Calculated properties

HSE06 run on monoclinic HfO2, Zr–H complex (Zr(Hf)–H(i)), net spin 1 μB at charge 0 and 0 μB at charge -1, in a metastable form at charge -1 (remark: one charge is never the lowest (negative U); a lower electronic state was found; such barriers missed their lab check, and real ones can be far lower) finished: electron capture barrier Eb (classical, CCD, initial charge state q = 0) = 0.10 eV, activation barrier for capture of an electron at charge 0, Marcus model = 0.10 eV
HSE06 run on beta-Si3N4 (P63/m), S on N's site, on the N site with 3 Si neighbours at a mean 1.74 Å, net spin 1 μB at charge -2 and 0 μB at charge -3, in a metastable form at charge -3 (remark: it has rearranged away from the named sites; one charge is never the lowest (negative U); such barriers missed their lab check, and real ones can be far lower) finished: electron capture barrier Eb (classical, CCD, initial charge state q = -2) = 0.02 eV, activation barrier for capture of an electron at charge -2, Marcus model = 0.01 eV
r2SCAN run on 4H-SiC, P–vacancy complex (P(C)–Vac(Si)), on the hexagonal site of C and the quasi-cubic site of Si, net spin 1 μB at charge -2 and 0 μB at charge -3, in a metastable form at charge -3 (remark: the same atoms are lower as another defect; such barriers missed their lab check, and real ones can be far lower) finished: electron capture barrier Eb (classical, CCD, initial charge state q = -2) = 0.03 eV, activation barrier for capture of an electron at charge -2, Marcus model = 0.03 eV